Calculated properties

[r²SCAN] Si2CN4 [Aea2, no. 41], potassium interstitial (K_i): d_min(K–C), q = +1 = 2.66 Å